Computed values

[BEEF-vdW] W-Pt-Cu compound WPt4Cu3 (I4/mmm), (100)-oriented surface, film thickness 7.8 Å (remark: doubtful: it includes the strain energy of another functional's geometry): E_surf = 2.0 J/m²
[r2SCAN] Mg-La-Ag compound Mg4La3Ag4 (Immm): DOS near E_F (about ±0.4 eV) = 0.800 states/eV per atom
[SOGGA11] Ti4VC2N3 (R3m), substitutional O on the N site (site 3 of 3), substituted fraction x = 1/12 (remark: doubtful: it includes the strain energy of another functional's geometry): ΔE_sub = -1.3 eV
[r2SCAN] CaCoOS (Cmc21), neutral Co self-interstitial, simulation box of 32 atoms: calculated E_gap (HOMO-LUMO) = 0.109 eV